First-principles data

Calculations on a C atom (in C9H21O3Ti; bonded to H, O and 2 C; one of 3 alike) of the adsorbed product of the step O-H* + Ti(OiPr)4 → O-Ti(OiPr)3* + iPrOH on (001)-oriented monoclinic HfO2 after surface hydroxylation (7.6 × 10¹⁴ OH/cm² in bridging sites) (adsorbed at a surface density of 0.95 × 10¹⁴ per cm²) with r2SCAN+rVV10 (remark: the product may have lower forms) yield a bond length C-H of 1.10 Å, a bond length C-O of 1.41 Å, a bond length C-C of 1.52 Å and a height above the adsorbate-free surface's top heavy atom of 2.8 Å.